Computed values

Cu4PdNiSn2 (Pmm2), -3% biaxial strain in the (001) plane | MACE-MPA-0 (machine-learned potential) | energy difference ΔE with respect to the unstrained lattice 15.29 meV atom⁻¹ | mean in-plane stress σ∥ (positive = tensile) -5.678 GPa
tungsten disilicide (Immm, orthorhombic), in the unit cell of TiSi₂ | PBE | lowest zone-center optical phonon frequency (negative if imaginary) 216.8 1/cm